[r2SCAN+U] Co2K6O7 (P21/c, no. 14): net magnetization = 0.00 μB/atom
[DFT (r2SCAN)] Co5Mn (P-62m, no. 189): net magnetization = 2.09 μB/atom